## Si6CSn5 [C2]
DFT (r2SCAN) results
average distance from Sn to its 4 nearest neighbors: 2.603 Å

## CaTiSnO5 [C2/c]
hybrid DFT (HSE06) results
average distance from Sn to its 4 nearest neighbors: 1.928 Å